Formula & System & Functional & Remark & Result \\
\hline
free-standing (011) slab of polar orthorhombic (Pca21) ZrO2 with 8 cation layers & P along c, 1 F⁻ added to the P+ surface and 1 H⁺ to the P− surface per 38 Å² & r2SCAN+rVV10 & not checked against measurements & interlayer relaxation between cation layers 1 and 2 relative to the bulk (numbered from the positive polar surface) -22.0 %; interlayer relaxation between cation layers 2 and 3 relative to the bulk (numbered from the positive polar surface) 10.8 %; interlayer relaxation between cation layers 3 and 4 relative to the bulk (numbered from the positive polar surface) -3.3 %; interlayer relaxation between cation layers 4 and 5 relative to the bulk (numbered from the positive polar surface) 2.7 %; interlayer relaxation between cation layers 5 and 6 relative to the bulk (numbered from the positive polar surface) -2.5 %; interlayer relaxation between cation layers 6 and 7 relative to the bulk (numbered from the positive polar surface) 4.9 % \\
free-standing (101) slab of tetragonal (P42/nmc) Hf0.5Zr0.5O2 with 6 cation layers & indices for lattice parameters 3.6, 3.6 and 5.2 Å, cation planes alternately Hf and Zr, 1×2 slab, pristine surfaces & r2SCAN+rVV10 & this method missed its lab check & (d_1,2 − d_bulk)/d_bulk for cation planes numbered from the face with higher E_vac -1.5 %; (d_2,3 − d_bulk)/d_bulk for cation planes numbered from the face with higher E_vac -0.2 %; (d_3,4 − d_bulk)/d_bulk for cation planes numbered from the face with higher E_vac -0.2 %; (d_4,5 − d_bulk)/d_bulk for cation planes numbered from the face with higher E_vac 0.1 %; (d_5,6 − d_bulk)/d_bulk for cation planes numbered from the face with higher E_vac -1.4 % \\